HSE06 hybrid DFT run on orthorhombic ordered Hf0.25Ti0.75O2 [Cmmm], uniaxial strain ∥ [100]: +2% finished: calculated smallest direct gap = 3.581 eV